First-principles data

NH2 adsorbed on Ru(0001) already carrying 5.9 CH3 adsorbates per square nanometre, A = 1.02 nm²
functional: rev-vdW-DF2
smallest bond length between N of the adsorbate and Ru of the surface: 2.13 Å
N–H bond length in the adsorbate: 1.02 Å